Calculated properties

Ba₄Ge₃O₁₀ [I4/mmm], -0.75% [110] uniaxial strain by r2SCAN → total energy per atom referenced to zero strain 0.609 meV per atom, uniaxial stress (tension positive) -1.985 GPa
Cd3SnSe4 [I-42m], -2% uniaxial strain along [100] by MACE-MPA-0 (machine-learned potential) → total energy per atom referenced to zero strain 0.487 meV per atom, uniaxial stress (tension positive) -0.228 GPa
InAl₃P₃As [Pmm2], +1.5% equibiaxial strain in (001), other strain components zero by TM → total energy per atom referenced to zero strain 5.472 meV per atom, avg. in-plane stress (+ = tension) 2.598 GPa
CsK3H4 [I4/mmm], +2.4% biaxial strain in the (001) plane by r2SCAN+D3(BJ) → total energy per atom referenced to zero strain 2.808 meV per atom, avg. in-plane stress (+ = tension) 0.711 GPa
CaHOF [R3m], +1.6% (0001) biaxial strain by r2SCAN → total energy per atom referenced to zero strain 2.786 meV per atom, avg. in-plane stress (+ = tension) 2.004 GPa
Cs₂RbTlCl₄ [I4/mmm], -2% [001] uniaxial strain by r2SCAN → total energy per atom referenced to zero strain 1.969 meV per atom, uniaxial stress (tension positive) -0.845 GPa
alpha-Ga2O3 [R-3c], +1.5% uniaxial strain along [1-100] by r2SCAN → total energy per atom referenced to zero strain 1.974 meV per atom, uniaxial stress (tension positive) 4.329 GPa
1T-palladium diselenide, under +2.25% shear between [0001] and [11̄00] by PET-OMat-S (machine-learned potential) → total energy per atom referenced to zero strain 0.245 meV per atom, τ 0.271 GPa
Al₂B₆N₅P₃ [P3m1], -1.5% (0001) biaxial strain by r2SCAN → total energy per atom referenced to zero strain 7.674 meV per atom, avg. in-plane stress (+ = tension) -8.675 GPa
Al4SiC4 [P63mc], +3% uniaxial strain along [1-100] by PET-OMat-S+D3(BJ) (machine-learned potential) → total energy per atom referenced to zero strain 9.397 meV per atom, uniaxial stress (tension positive) 8.967 GPa
2H-barium nickelate [P6₃/mmc], +1.5% (101̄0) biaxial strain by r2SCAN → total energy per atom referenced to zero strain 4.071 meV per atom, avg. in-plane stress (+ = tension) 3.217 GPa
BC8 silicon, +3% uniaxial deformation along [001], cell otherwise fixed by SG4 → total energy per atom referenced to zero strain 8.138 meV per atom, uniaxial stress (tension positive) 4.704 GPa
Sr₂N₂Cl [C2/c], -3% (001) biaxial strain by MACE-MPA-0 (machine-learned potential) → total energy per atom referenced to zero strain 11.82 meV per atom, avg. in-plane stress (+ = tension) -3.306 GPa
In₃Ga₄P₆As [R3m], +3% (0001) biaxial strain by r2SCAN → total energy per atom referenced to zero strain 19.82 meV per atom, avg. in-plane stress (+ = tension) 4.389 GPa
Rb₂AgRhH₆ [P3̄m1], -3% (0001) biaxial strain by r2SCAN → total energy per atom referenced to zero strain 4.626 meV per atom, avg. in-plane stress (+ = tension) -1.622 GPa
V₂IrC [R3m], -0.5% [112̄0] uniaxial strain by PET-OMat-S (machine-learned potential) → total energy per atom referenced to zero strain 0.296 meV per atom, uniaxial stress (tension positive) -1.771 GPa